{"formula": "orthorhombic RaY2CoO5 (radium yttrium cobalt oxide)", "sg": "Immm, no. 71", "xc": "r2SCAN+U", "cell volume per atom [Å^3/atom]": 14.1}
{"formula": "monoclinic Rb2CeAcTe4 (rubidium cerium actinium telluride)", "sg": "P2/m, no. 10", "xc": "r2SCAN+rVV10", "abs(m_spin) on Ce (SOC) [Bohr magnetons]": 1.04}
{"formula": "orthorhombic AgNiCo2F8 (silver nickel cobalt fluoride)", "sg": "Cmmm, no. 65", "xc": "r2SCAN+U", "average electron effective mass [m0]": 2.00}
{"formula": "monoclinic ReCu3Br2F6", "sg": "C2/m, no. 12", "xc": "DFT-r2SCAN", "ΔHf [eV atom⁻¹]": -1.49}